LuN6ScW2 (space group Pc, No. 7), pair: Lu Sc
functional: a learned potential, in random cells that it relaxed and DFT didn't
chemical ordering energy from an ML potential on its own optimized structures, without DFT reoptimization: -1 meV per atom

As2Ti3Zr (space group I4/mmm, No. 139), pair: Ti Zr
functional: a learned potential, in random cells that it relaxed and DFT didn't
chemical ordering energy from an ML potential on its own optimized structures, without DFT reoptimization: 80 meV per atom

BaIn2Al2 (space group I4/mmm), pair: Al In
functional: a learned potential, in random cells that it relaxed and DFT didn't
chemical ordering energy from an ML potential on its own optimized structures, without DFT reoptimization: 8 meV per atom

Li2Au3Sn (space group P-3m1), pair: Li Sn
functional: a learned potential, in random cells that it relaxed and DFT didn't
chemical ordering energy from an ML potential on its own optimized structures, without DFT reoptimization: 37 meV per atom

AlIr2La (space group R-3m, No. 166), pair: Al Ir
functional: a learned potential, in random cells that it relaxed and DFT didn't
chemical ordering energy from an ML potential on its own optimized structures, without DFT reoptimization: 219 meV per atom

GaInLa6 (space group P4/mmm, No. 123), pair: Ga In
functional: a learned potential, in random cells that it relaxed and DFT didn't
chemical ordering energy from an ML potential on its own optimized structures, without DFT reoptimization: 0.0 meV per atom

GeNbTc2 (space group Fm-3m, No. 225), pair: Ge Nb
functional: a learned potential, in random cells that it relaxed and DFT didn't
chemical ordering energy from an ML potential on its own optimized structures, without DFT reoptimization: 32 meV per atom

AlGeNa4 (space group P4/nmm, No. 129), pair: Al Ge
functional: a learned potential, in random cells that it relaxed and DFT didn't
chemical ordering energy from an ML potential on its own optimized structures, without DFT reoptimization: 91 meV per atom

CaCo2Si2 (space group I4/mmm, No. 139), pair: Co Si
functional: a learned potential, in random cells that it relaxed and DFT didn't
chemical ordering energy from an ML potential on its own optimized structures, without DFT reoptimization: 341 meV per atom

B2RuTc4 (space group C2/c, No. 15), pair: Ru Tc
functional: a learned potential, in random cells that it relaxed and DFT didn't
chemical ordering energy from an ML potential on its own optimized structures, without DFT reoptimization: -2 meV per atom

Ag5Pd4Pr (space group P4/mmm, No. 123), pair: Ag Pd
functional: a learned potential, in random cells that it relaxed and DFT didn't
chemical ordering energy from an ML potential on its own optimized structures, without DFT reoptimization: 152 meV per atom